Q: What does r²SCAN give for Cu2Ga6AsP3Te4 (Fmm2)?
A: The volume is 23.9 Å³ per atom.

Task: estimate the r²SCAN result for the (110) facet of Pt5Cu (C2/m, no. 12) (5.3 Å thick layer).
Answer: work function 5.52 eV

Q: What does HSE03 give for Cu8In (I4/mmm, no. 139)?
A: The density of states within about 0.2 eV of the Fermi level is 0.250 states/eV per atom.

Task: estimate the PBEsol result for the (010) facet of Ba2Au6AgZn (C2/m, no. 12) (13.8 Å thick layer).
Answer: work function 4.09 eV

Task: estimate the PBEsol result for a N_i^0 center in Ti4SnTe8 (R-3m, no. 166) (26-atom cell, μi = μi(pure element)) (remark: doubtful).
Answer: defect formation energy -0.50 eV

Q: What does PET-OMAD-S (machine-learned potential) give for TiCu3 (P63/mmc)?
A: The energy of formation is -0.02 eV per atom.

Q: What does MACE-MPA-0 (machine-learned potential) give for Mg2CuNiGe2 (Ibam)?
A: The bulk modulus is 75 GPa.

Task: estimate the SevenNet-l3i5+D3(BJ) (machine-learned potential) result for an O_N center (site 3 of 3) in ordered Sc0.6Al0.4N (R-3m, no. 166) (1-in-20 replacement).
Answer: substitution energy -2.73 eV